DFT results

According to LAK ΔSCF on r²SCAN geometries, an O atom (of a hydroxyl; neighbours Ga at 1.87 Å (which has 5 O), In at 2.16 Å (6 O); H at 0.994 Å; 0.99 Å from the defect) at interstitial H (charge -1; as a hydroxyl; nearest metals Ga at 2.4 Å, In at 2.6 Å, Ga at 2.8 Å, In at 3.0 Å and In at 3.1 Å) in amorphous In-Ga oxide (In:Ga = 2:1) (remark: a learned potential made the glass; metals trap two of the electrons, and in HSE06 such forms are almost never as stable as charge +1; without the cell's charged background, about 0.2 eV higher per unit of positive charge) has a core-level O 1s binding-energy shift (relative to its element's mean in the defect-free film) of 1.26 eV. At the HSE06 ΔSCF on r²SCAN geometries level, an O atom (of a hydroxyl; neighbours Ga at 2.00 Å (which has 3 O), Zn at 2.07 Å (5 O), Zn at 2.23 Å (4 O); H at 0.986 Å; 0.99 Å from the defect) at interstitial H (charge -1; as a hydroxyl; nearest metals Zn at 2.4 Å, Ga at 2.4 Å, Ga at 2.4 Å, Zn at 2.5 Å and Ga at 2.6 Å) in amorphous oxide of Ga and Zn in the atomic ratio 2:1 (remark: a learned potential made the glass; metals trap two of the electrons; includes a lasting rearrangement of the glass; without the cell's charged background, about 0.2 eV higher per unit of positive charge) shows a core-level O 1s binding-energy shift (relative to its element's mean in the defect-free film) of 0.63 eV. At the LAK ΔSCF on r²SCAN geometries level, an O atom (of a hydroxyl; neighbours In at 2.11 Å (which has 6 O), In at 2.20 Å (6 O), In at 2.33 Å (6 O); H at 0.974 Å; 0.97 Å from the defect) at interstitial H (charge +1; as a hydroxyl; nearest metals In at 2.5 Å, In at 2.6 Å, In at 2.6 Å, In at 3.0 Å and In at 3.4 Å) in amorphous In2O3 (remark: a learned potential made the glass; without the cell's charged background, about 0.2 eV higher per unit of positive charge) shows a core-level O 1s binding-energy shift (relative to its element's mean in the defect-free film) of 2.52 eV. According to HSE06 ΔSCF, an O atom (bonded to 2 Si at 1.61 to 1.63 Å with an angle of 151°; 3.6 Å from the defect's centre; 5.4 Å into the amorphous SiO2 from the interface) at interstitial H (charge +1; 3.3 Å into the amorphous SiO2 from the interface) in a stack of non-crystalline Al2O3 layer over a non-crystalline SiO2 underlayer (remark: atoms' shifts narrowly missed their lab check; one small model of the interface) has a core-level O 1s binding-energy shift (relative to the same atom without the defect) of 0.79 eV. According to LAK ΔSCF on r²SCAN geometries, an O atom (neighbours Ga at 1.85 Å (which has 4 O), Ga at 1.86 Å (4 O), Ga at 1.96 Å (5 O); 3.0 Å from the defect) at an O vacancy (charge +2; the missing O was bonded to 3 Ga; nearest metals Ga at 2.2 Å, Ga at 2.6 Å, Ga at 2.6 Å, Ga at 3.1 Å and Ga at 3.2 Å) in amorphous oxide of In and Ga in the atomic ratio 1:2 (remark: not checked against measurements; a learned potential made the glass; includes a lasting rearrangement of the glass; without the cell's charged background, about 0.2 eV higher per unit of positive charge) has a core-level O 1s binding-energy shift (relative to its element's mean in the defect-free film) of 0.70 eV. According to PBEsol ΔSCF on HSE06 geometries, an O atom (bonded to 1 Al at 1.82 Å and 2 Zr at 2.08 to 2.13 Å; 2.5 Å from the defect's centre; at the interface) at an O vacancy (charge 0; 1.8 Å into the amorphous ZrO2 from the interface) in a stack of non-crystalline ZrO2 layer over a non-crystalline Al2O3 underlayer (remark: atoms' shifts narrowly missed their lab check; one small model of the interface) has a core-level O 1s binding-energy shift (relative to the mean line inside the amorphous ZrO2 without the defect) of 0.27 eV, an initial-state part of the O 1s shift (relative to the mean line inside the amorphous ZrO2 without the defect) of 0.11 eV and a final-state (screening) part of the O 1s shift (relative to the mean line inside the amorphous ZrO2 without the defect) of 0.16 eV. According to HSE06 ΔSCF, an O atom (bonded to 1 Si at 1.56 Å and 1 Hf at 2.00 Å with an angle of 126°; 4.0 Å from the defect's centre; 0.1 Å into the amorphous HfO2 from the SiO2/HfO2 interface nearest the channel's upper face) at an O vacancy (charge 0; 3.5 Å into the amorphous HfO2 from the SiO2/HfO2 interface nearest the channel's upper face) in a stack of HfO2-on-SiO2 dielectric stack on the (001) surface of silicon (remark: atoms' shifts narrowly missed their lab check; one small model of the interface; includes this model's interface dipole) has a core-level O 1s binding-energy shift (relative to the mean line inside the amorphous SiO2 on the channel's upper face without the defect) of -1.62 eV. According to r²SCAN ΔSCF, the point defect Bi_Y in bixbyite Y2O3 (charge -2, on the Y site with 6 O at 2.25 to 2.33 Å, atom: O with 3 Y at 2.15 to 2.26 Å and 1 Bi at 2.46 Å, 2.5 Å from the defect) (remark: such values missed their lab check) has a core-level O 1s binding-energy shift (relative to the perfect crystal) of -1.02 eV, an initial-state part of the O 1s shift (relative to the perfect crystal) of -0.79 eV and a final-state (screening) part of the O 1s shift (relative to the perfect crystal) of -0.23 eV. At the LAK ΔSCF on r²SCAN geometries level, an O atom (neighbours Ga at 1.84 Å (which has 4 O), Zn at 2.04 Å (5 O), Ga at 2.18 Å (5 O), In at 2.27 Å (6 O)) in amorphous phase of In-Ga-Zn-O with 1:4:1 cation stoichiometry (defect-free, quenched sample 5) (remark: not checked against measurements; a learned potential made the glass) shows a core-level O 1s binding-energy shift (relative to its element's mean in the defect-free film) of -0.56 eV. At the PBEsol ΔSCF on HSE06 geometries level, an O atom (bonded to 3 Zn at 1.91 to 2.21 Å and 1 In at 2.17 Å; 3.7 Å from the defect's centre; 2.8 Å into the amorphous InGaZn4O7 from the interface) at an O vacancy with added 2 H (charge +2; 1.4 Å into the amorphous InGaZn4O7 from the interface) in a stack of non-crystalline HfO2 layer over a non-crystalline InGaZn4O7 underlayer (remark: atoms' shifts narrowly missed their lab check; one small model of the interface; includes a wider rearrangement of the stack; atoms move off their sites) shows a core-level O 1s binding-energy shift (relative to the mean line inside the amorphous InGaZn4O7 without the defect) of -0.29 eV, an initial-state part of the O 1s shift (relative to the mean line inside the amorphous InGaZn4O7 without the defect) of -0.27 eV and a final-state (screening) part of the O 1s shift (relative to the mean line inside the amorphous InGaZn4O7 without the defect) of -0.02 eV. According to RPBE ΔSCF on r²SCAN+rVV10 geometries, an O atom (bonded to C, and to 3 Ta of the surface) of intact adsorbed HCOOH on uncovered (110) face of tantalum (coverage 0.81 per nm²) (remark: not checked against measurements) has a core-level O 1s binding-energy shift (relative to O bonded to C in gaseous HCOOH, after adding the adsorbate-free surface's work function) of -1.95 eV. According to LAK ΔSCF on r²SCAN geometries, a hydroxyl's O at an O vacancy holding two H (charge +2) in amorphous oxide of Ga and Zn in the atomic ratio 1:2 (remark: a learned potential made the glass; without the cell's charged background, about 0.2 eV higher per unit of positive charge; some sites include a lasting rearrangement of the glass) has a core-level O 1s binding-energy shift (relative to its element's mean in the defect-free film, mean over 7 sites) of 1.69 eV, a core-level O 1s binding-energy shift (relative to its element's mean in the defect-free film, lowest of 7 sites) of 0.94 eV and a core-level O 1s binding-energy shift (relative to its element's mean in the defect-free film, highest of 7 sites) of 2.28 eV. At the HSE06 ΔSCF on r²SCAN+rVV10 geometries level, an O atom (in ClHO2V; bonded to H and V; accepting an H bond from O, donating an H bond to O) of the adsorbed product of the step O-VOCl2* + H2O → O-VOCl(OH)* + HCl (earlier: VOCl3 binds at O-H and loses Cl as HCl) on α-cristobalite SiO2(101) with 4.9 Q³ silanols/nm² (coverage 0.61 per nm²) (remark: not checked against measurements; the product may have lower forms) shows a core-level O 1s binding-energy shift (relative to O bonded to V in gaseous VOCl3) of -0.76 eV. At the HSE06 ΔSCF on r²SCAN+rVV10 geometries level, an O atom (in HO2; bonded to H and O) of the adsorbed product of the step OH* + H2O2 → OOH* + H2O on hydroxylated (010) face of beta-Ga2O3 bearing 5.8 terminal and 5.8 bridging OH groups per square nanometer (coverage 0.73 per nm²) (remark: not checked against measurements; the product may have lower forms; less sure, as electrons probably drifted into a level that the hole pulls down) shows a core-level O 1s binding-energy shift (relative to O bonded to H and O in gaseous H2O2) of -2.08 eV. According to PBEsol ΔSCF on HSE06 geometries, an O atom (bonded to 2 Si at 1.58 to 1.68 Å with an angle of 159°; 2.6 Å from the defect's centre; 0.6 Å into the amorphous SiO2 from the interface) at a regular Si-Si bond with added F (charge +1; 0.2 Å into the amorphous SiO2 from the interface) in a stack of SiO2 on (001)-oriented Si (remark: atoms' shifts narrowly missed their lab check; one small model of the interface) has a core-level O 1s binding-energy shift (relative to the same atom without the defect) of 1.27 eV, an initial-state part of the O 1s shift (relative to the same atom without the defect) of 0.93 eV and a final-state (screening) part of the O 1s shift (relative to the same atom without the defect) of 0.34 eV. According to r²SCAN ΔSCF on HSE06 geometries, an O atom (bonded to 1 C at 1.43 Å and 1 Si at 1.62 Å with an angle of 135°; 2.6 Å from the defect's centre; 0.6 Å into the amorphous SiO2 from the interface at the C face (000-1) of 4H-SiC) at interstitial H (charge +1; at the interface at the C face (000-1) of 4H-SiC) in a stack of 4H-SiC substrate with its polar faces covered by nitrided SiO2 (remark: atoms' shifts narrowly missed their lab check; one small model of the interface) has a core-level O 1s binding-energy shift (relative to the mean line inside the amorphous SiO2 without the defect) of 0.22 eV. At the r²SCAN ΔSCF on HSE06 geometries level, an O atom (bonded to 1 Ga at 1.85 Å and 2 Al at 1.85 to 1.89 Å; 2.9 Å from the defect's centre; 0.9 Å into the amorphous Al2O3 from the interface at the Ga face (0001) of Al0.25Ga0.75N) at an N vacancy with added F (charge +2; 1.4 Å into the Al0.25Ga0.75N from the interface at the Ga face (0001) of Al0.25Ga0.75N) in a stack of Al2O3 on Al0.25Ga0.75N(0001) (remark: atoms' shifts narrowly missed their lab check; one small model of the interface; the glass has partly ordered) shows a core-level O 1s binding-energy shift (relative to the mean line inside the amorphous Al2O3 without the defect) of 1.27 eV. At the r²SCAN ΔSCF level, an O atom (neighbours Ga at 1.82 Å (which has 4 O), Ga at 1.86 Å (4 O), Ga at 2.03 Å (4 O); 2.49 Å from the defect) at an O vacancy holding two H (charge 0; as two H on metals; the missing O was bonded to 1 In, 2 Ga and 1 Zn; nearest metals Ga at 2.0 Å, Ga at 2.2 Å, In at 2.3 Å, Zn at 2.8 Å and Ga at 3.4 Å) in amorphous phase of In-Ga-Zn-O with 2:3:1 cation stoichiometry (remark: not checked against measurements; a learned potential made the glass) shows a core-level O 1s binding-energy shift (relative to its element's mean in the defect-free film) of 0.30 eV. According to PBEsol ΔSCF on r²SCAN+rVV10 geometries, an O atom (in Cl2OV; bonded to V) of the adsorbed product of the step N-H* + VOCl3 → N-VOCl2* + HCl on β-Si3N4(0001) with 6.0 NH2 and 6.0 NH per nm² (coverage 0.67 per nm²) (remark: not checked against measurements; the product may have lower forms; less sure, as electrons probably drifted into a level that the hole pulls down) has a core-level O 1s binding-energy shift (relative to O bonded to V in gaseous VOCl3) of -3.48 eV. According to r²SCAN ΔSCF on HSE06 geometries, an O atom (bonded to 1 H at 0.98 Å and 2 Hf at 2.22 to 2.40 Å; bonded to the added H; 0.7 Å into the amorphous InGa3Zn2O8 from the interface) at interstitial H (charge +1; 0.9 Å into the amorphous InGa3Zn2O8 from the interface) in a stack of amorphous HfO2 on amorphous InGa3Zn2O8 (remark: atoms' shifts narrowly missed their lab check; one small model of the interface) has a core-level O 1s binding-energy shift (relative to the mean line inside the amorphous InGa3Zn2O8 without the defect) of 0.68 eV. At the r²SCAN ΔSCF on r²SCAN+rVV10 geometries level, an O atom (bonded to C and Si, and to Hf of the surface) of intact adsorbed SiMe3(OMe) on clean (-111)-oriented monoclinic HfO2 surface (coverage 0.76 per nm²) (remark: not checked against measurements) shows a core-level O 1s binding-energy shift (relative to O bonded to C and Si in gaseous SiMe3(OMe)) of 0.70 eV, an initial-state part of the O 1s shift (relative to O bonded to C and Si in gaseous SiMe3(OMe)) of 2.12 eV and a final-state (screening) part of the O 1s shift (relative to O bonded to C and Si in gaseous SiMe3(OMe)) of -1.42 eV. At the r²SCAN ΔSCF level, an O atom (neighbours Zn at 1.95 Å (which has 4 O), Zn at 2.04 Å (4 O), In at 2.13 Å (5 O), In at 2.39 Å (3 O); 3.52 Å from the defect) at an O vacancy holding one H (charge -1; as H on metal; the missing O was bonded to 2 In and 2 Zn; nearest metals Zn at 1.9 Å, In at 2.1 Å, Zn at 2.4 Å, In at 2.5 Å and Zn at 2.9 Å) in amorphous In-Zn oxide (In:Zn = 1:2) (remark: not checked against measurements; a learned potential made the glass; it may ionize in a larger cell; metals trap two of the electrons, and in HSE06 such forms are almost never as stable as charge +1; includes a lasting rearrangement of the glass; without the cell's charged background, about 0.2 eV higher per unit of positive charge) shows a core-level O 1s binding-energy shift (relative to its element's mean in the defect-free film) of -0.21 eV. According to PBEsol ΔSCF on r²SCAN geometries, the Hf_La–Hf_La complex in A-type La2O3 (charge +2, on the O site with 4 La at 2.37 to 2.45 Å, atom: O with 2 Hf at 2.22 Å, 4 La at 2.66 to 3.25 Å and 3 O at 2.83 to 2.87 Å, 2.2 Å from the defect) (remark: such values missed their lab check) has a core-level O 1s binding-energy shift (relative to the same site in the perfect crystal) of 0.88 eV and a core-level O 1s binding-energy shift (relative to the mean over O's sites in the perfect crystal) of 0.62 eV. At the HSE06 ΔSCF on r²SCAN geometries level, an O atom (neighbours Ga at 1.81 Å (which has 4 O), Zn at 1.87 Å (3 O), Zn at 1.93 Å (4 O); 3.08 Å from the defect) at an O vacancy (charge +2; the missing O was bonded to 3 Ga; nearest metals Ga at 1.8 Å, Ga at 2.2 Å, Ga at 2.5 Å, Zn at 2.9 Å and Zn at 3.8 Å) in amorphous oxide of Ga and Zn in the atomic ratio 1:1 (remark: not checked against measurements; a learned potential made the glass; includes a lasting rearrangement of the glass; without the cell's charged background, about 0.2 eV higher per unit of positive charge) shows a core-level O 1s binding-energy shift (relative to its element's mean in the defect-free film) of -0.03 eV.